Computed values

According to HSE06 on r2SCAN geometries, an O atom (bonded to 2 In and 1 Ga at 1.85 to 2.14 Å) (the lower in coupling of 2 such) in amorphous InGaZnO4 (a-InGaZnO4) (melt-quench model no. 4, without defects) (remark: such values missed their lab check; a learned potential made the glass) has a ¹⁷O NMR quadrupolar coupling parameter C_Q of -3.86 MHz.